Simulation summary

With PET-OMAD-S (machine-learned potential), we obtain for BiMgK (space group P4/nmm) ([100]–[001] shear strain: +0.75%) (remark: without LO-TO splitting) a highest optical phonon frequency at Γ of 240 1/cm.
With DFT-PBEsol, we obtain for NbBiBa₂O₆ (space group Amm2) (remark: doubtful) a conduction-band effective mass of 2.59 m₀.
With DFT-PBE, we obtain for rock-salt ScP (space group Fm3̄m) an electronic DOS in a window of about ±0.2 eV centered on the Fermi energy of 0.127 states/eV per atom, a VRH shear modulus G of 63.52 GPa, a Hill-averaged Young's modulus of 156.6 GPa, a single-crystal elastic constant C11 of 219.3 GPa, a single-crystal elastic constant C12 of 37.01 GPa and a single-crystal elastic constant C44 of 49.71 GPa.
With DFT-r2SCAN, we obtain for GaIn₅P₆ (space group P4̄m2) a ΔH_f of -0.38 eV per atom.